Crystal & Space group & System & Functional & Remark & Result \\
\hline
loss of one H atom from adsorbed CH$_2$C(O)O to the Pt(111) surface, leaving CHC(O)O* and H* & - & - & rev-vdW-DF2 & not checked against measurements & reaction energy E$_{rxn}$, non-interacting separate adsorbates -0.05 eV \\
a-In–Ga–Zn–O with cation ratio In:Ga:Zn = 2:1:3 & - & Zn atom (bonded to 4 O at 1.91 to 2.16 Å), defect-free, quenched sample 7 & DFT (r2SCAN) & such values missed their lab check; a learned potential made the glass; the sign means little, as η is near 1 & C_Q(⁶⁷Zn) -13.6 MHz; quadrupole asymmetry parameter η 0.92 \\
O vacancy near the (1$\bar{1}$00)-oriented 4H-SiC/SiO$_2$ interface & - & 0.4 Å into the amorphous SiO2 from interface 1, at a site bonded to 2 Si & hybrid DFT (HSE06) & one site in one model; one charge is only metastable; its rebonding leaves an atom further out short of a bond; involves a charge that breaks a bond of the interface's own; this method missed its lab check & E$_{opt}$(-1 → -2) above E$_V$ of 4H-SiC 3.79 eV; E$_{rel}$ (q: -1 → -2, after the vertical transition) 0.55 eV; E$_{opt}$(-2 → -1) above E$_V$ of 4H-SiC 2.46 eV; E$_{rel}$ (q: -2 → -1, after the vertical transition) 0.78 eV; 1D configuration coordinate offset ΔQ, charge states -1/-2 1.7 amu^½ Å \\
atomic H adsorbed on Ru(10-15) precovered with 2.2 tmm per nm² & - & 1.35 nm² cell, tmm: trimethylenemethane & rev-vdW-DF2 & this method missed its lab check on clean surfaces; the layer rearranges into a lower form than its reference; the layer has a lower arrangement that the search missed; the search may have missed a lower arrangement of the layer & formation energy E$_f$ with respect to gaseous H$_2$ -0.67 eV; adsorption energy relative to that on the clean surface (positive = destabilized) -0.03 eV \\
gas-phase dissociative ionization e⁻ + ScCl2(NHtBu) → ScCl(NHtBu) + Cl⁺ + 2 e⁻ & - & - & B2GP-PLYP-D3(BJ)//ωB97X-D3(BJ) & not checked against measurements & thermochemical threshold E$_{th}$(0 K) 18.32 eV \\
a-In–Ga–Zn–O with cation ratio In:Ga:Zn = 3:2:1 & - & Zn atom (bonded to 4 O at 1.94 to 2.02 Å), defect-free, quenched sample 7 & HSE06 on r2SCAN geometries & such values missed their lab check; a learned potential made the glass & C_Q(⁶⁷Zn) 13.6 MHz \\
zirconium boride (ZrB$_2$) & P6/mmm & vanadium at an interstitial site & DFT (r2SCAN) & not checked against measurements; may not be converged with the cell's size & heat of solution of V from bulk vanadium 9.97 eV \\
3C-CSi & - & Cr at an interstitial site (Cr$_{\mathrm{i}}$), charge +1, 5 unpaired electrons, no free-carrier scattering, 1e20 defects/cm³ & r2SCAN + T-matrix and Boltzmann transport & this method missed its lab check on dopants that give free carriers; the defect's scattering is probably a little low; leaves out scattering by the defect's spin or reorientation & average defect scattering rate of 2 THz phonons from the force-constant difference alone 0.11 ns⁻¹; average defect scattering rate of 3 THz phonons from the force-constant difference alone 0.63 ns⁻¹; average defect scattering rate of 4 THz phonons from the force-constant difference alone 2.3 ns⁻¹; average defect scattering rate of 6 THz phonons from the force-constant difference alone 15 ns⁻¹; average defect scattering rate of 8 THz phonons from the force-constant difference alone 75 ns⁻¹; average defect scattering rate of 12 THz phonons from the force-constant difference alone 140 ns⁻¹ \\